| Formula | Space group | Functional | Result |
|---|---|---|---|
| BaPdO2 | Cmcm | r2SCAN | number of electrons in occupied 5p states per Ba atom 5.9; mean energy of the filled barium 5p states measured from the valence band edge -12.73 eV; number of electrons in occupied 4d states per Pd atom 8.6; mean energy of the filled palladium 4d states measured from the valence band edge -3.31 eV; number of electrons in occupied 2p states per O atom 5.0; mean energy of the filled oxygen 2p states measured from the valence band edge -3.81 eV |
| monoclinic EuO6RuSr2 | No. 14 | r2SCAN | ⟨q_Bader⟩(Sr) 1.62 e; ⟨q_Bader⟩(Eu) 2.02 e; ⟨q_Bader⟩(Ru) 2.14 e; ⟨q_Bader⟩(O) -1.23 e |
| tetragonal In8IrYb2 | No. 123 | r2SCAN | ρλ figure of merit along the worst transport axis 29.7 ×10⁻¹⁶ Ω m² |
| Ba2RhAuAs2 | P-6m2 | r2SCAN+rVV10 | minimum Au–As interatomic distance 2.52 angstrom; minimum Rh–As interatomic distance 2.52 angstrom; minimum Ba–Rh interatomic distance 3.41 angstrom |
| yaroshevskite (Cl2Cu9O18V4) | - | r2SCAN+U | Curie temperature 22 K; magnetic ordering temperature in the mean-field approximation 87 K; ΘCW -43 K; magnon band width 60 meV; magnon stiffness constant D 57 meV Å²; Aex 0.15 pJ/m |
| orthorhombic Al3Cu2Ni | No. 65 | r2SCAN | unscreened plasma energy of the conduction electrons 6.42 eV; minimum unscreened ħω_p over polarizations 6.05 eV; lowest plasmon energy ħω_pl 17.28 eV; plasmonic FOM (−Re ε/Im ε) at 633 nm 0.10; fraction of incident sunlight absorbed by an opaque specimen 37 %; visible light transmittance of a 10 nm film 15 % |
| tetragonal Ir5Ti4W | No. 123 | r2SCAN | C_abs/V of a small sphere in water (400–700 nm) 7.4 μm²/μm³; C_abs/V of a small sphere in water (700–1350 nm) 5.9 μm²/μm³ |
| tetragonal Co8Mg | No. 139 | r2SCAN | magnetization M 1.6 μB per atom |
| La2Ni3InSi4 | P-4m2 | r2SCAN | DOS(EF) 0.36 per eV per atom |
| tetragonal KPo2Tl | No. 140 | HSE06 | calculated band gap 0.0 eV |
| tetragonal InZr3 | No. 139 | r2SCAN | real part of the dielectric constant at a wavelength of 633 nm 2.8; imaginary relative permittivity (2nk) at 633 nm 23 |
| BeF2 | P6222 | r2SCAN | electron effective mass mn* (density of states) 0.67 mₑ; electron effective density of states (Nc) at 300 K 1.4e+19 per cm³; gap to the next-higher conduction band 3.84 eV; hole effective mass 9.2 mₑ; effective hole mass for density of states calculations 19 mₑ; valence-band effective DOS at 300 K 2.1e+21 per cm³ |